- FeSb3O6 (Ia-3): r2SCAN+U+rVV10 average volume per atom 14.2 Å3/atom
- orthorhombic AlOF (Pnma): HSE06 hybrid DFT computed smallest direct gap 7.30 eV, theoretical density 3.40 g/cc, energy above the lowest-energy combination of other phases 76 meV/atom
- Hf2SiO6 (C2/c): r2SCAN meta-GGA E_f -3.41 eV/atom
- Mn3MoN4 (Pmn21): HSE06 hybrid DFT computed smallest direct gap 2.30 eV
- FeNiAs (P4/nmm), (101) surface: r2SCAN meta-GGA E_surf 0.88 J m⁻²
- cubic Be2PdSc (Fm-3m): r2SCAN meta-GGA theoretical density 5.51 g/cc, energy above the lowest-energy combination of other phases 160 meV/atom, cohesive energy per atom 4.32 eV/atom, electronic density of states at the Fermi level N(E_F) 0.32 per eV per atom
- monoclinic Ti2HfO6 (P2_1/c): r2SCAN meta-GGA E_f -3.46 eV/atom
- tetragonal Zn2OTe (I-42d): r2SCAN+rVV10 theoretical density 6.24 g/cc, energy above the lowest-energy combination of other phases 177 meV/atom, cohesive energy per atom 3.10 eV/atom
- monoclinic AuPd4V2 (C2/m): r2SCAN meta-GGA largest atomic magnetic moment 1.77 μ_B, saturation magnetization 0.00 T, absolute value of the spin polarization at E_F 0.00 %, FM stabilisation energy against the most favourable competing order -98 meV per magnetic atom
- monoclinic Si4ON5H (Cm): diffusion Monte Carlo on cohesion (with LDA's fixed nodes, against r2SCAN+rVV10) DMC correction to the cohesive energy -0.03 eV/atom
- cubic Tl4SiO4 (P2_13): HSE06, on r2SCAN's cells HSE06 band gap pressure coefficient -71 meV per GPa, HSE06 hydrostatic gap deformation potential ∂E_g/∂ln V 0.89 eV
- tetragonal Mn2LaGe2 (I4/mmm): r2SCAN meta-GGA theoretical density 6.63 g/cc, energy above the lowest-energy combination of other phases -131 meV/atom, electronic density of states at the Fermi level N(E_F) 0.42 per eV per atom